Calculated properties

* bare (110)-oriented tungsten surface, ordered monolayer of the thiol C12H10S (R-SH → RS* + ½ H2, R = biphenyl-4-yl), packing density 4.72 molecules/nm², 2 per supercell: r2SCAN+rVV10 on rev-vdW-DF2 geometries (remark: this kind of calculation missed its lab check; such changes were mostly too negative) Φ_coated − Φ_uncoated -2.06 eV
* bare (-111) surface of the monoclinic polymorph of HfO2, ordered monolayer of the phosphonic acid C6H6F9O3P (R-PO(OH)2 → RPO3H* + H*, R = 1H,1H,2H,2H-perfluorohexyl, H* on a surface anion), packing density 2.29 molecules/nm², 1 per supercell: optB88-vdW on rev-vdW-DF2 geometries (remark: this kind of calculation missed its lab check; such changes were mostly too negative; protons moved, so the layer isn't quite the equation's product) surface-dipole contribution to the work function change on coating (vacuum-level step, no band bending) 0.01 eV
* bare (111)-oriented gold surface, ordered monolayer of the thiol C12H26S (R-SH → RS* + ½ H2, R = dodecyl), packing density 3.92 molecules/nm², 2 per supercell: r2SCAN+rVV10 on rev-vdW-DF2 geometries (remark: this kind of calculation missed its lab check; without the metal adatoms that real thiolates bind; such changes were mostly too negative; without the herringbone reconstruction) Φ_coated − Φ_uncoated -1.33 eV
* bare α-Al2O3(0001), ordered monolayer of the carboxylic acid C5H10O2 (R-COOH → RCOO* + H*, R = butyl, H* on a surface anion), 3.41 molecules per nm², 2 per cell: r2SCAN+rVV10 on rev-vdW-DF2 geometries (remark: this kind of calculation missed its lab check; such changes were mostly too negative; a surface atom has sunk, which raises the work function, and another form may be as low) surface-dipole contribution to the work function change on coating (vacuum-level step, no band bending) 0.61 eV
* bare Cu(111), ordered monolayer of the carboxylic acid C7H6O2 (R-COOH → RCOO* + ½ H2, R = phenyl), 4.55 molecules per nm², 2 per cell: optB88-vdW on rev-vdW-DF2 geometries (remark: this kind of calculation missed its lab check; such changes were mostly too negative; noisy by about 0.05 eV) Φ_coated − Φ_uncoated -1.35 eV
* bare TiN(100), ordered monolayer of the sulfonic acid C12H26O3S (R-SO3H → RSO3* + ½ H2, R = dodecyl), 3.2 molecules per nm², 2 per cell: optB88-vdW on rev-vdW-DF2 geometries (remark: this kind of calculation missed its lab check; such changes were mostly too negative; noisy by about 0.05 eV) Φ_coated − Φ_uncoated 0.97 eV
* bare (001) surface of the monoclinic polymorph of WO3, ordered monolayer of the alcohol C8H18O (R-OH → RO* + H*, R = octyl, H* on a surface anion), packing density 1.84 molecules/nm², 1 per supercell: r2SCAN+rVV10 on rev-vdW-DF2 geometries (remark: this kind of calculation missed its lab check; such changes were mostly too negative; protons moved, so the layer isn't quite the equation's product) surface-dipole contribution to the work function change on coating (vacuum-level step, no band bending) -1.15 eV
* bare Co(0001), ordered monolayer of the phosphonic acid C8H19O3P (R-PO(OH)2 → RPO3H* + ½ H2, R = octyl), 3.17 molecules per nm², 1 per cell: r2SCAN+rVV10 on rev-vdW-DF2 geometries (remark: this kind of calculation missed its lab check; such changes were mostly too negative) Φ_coated − Φ_uncoated -1.15 eV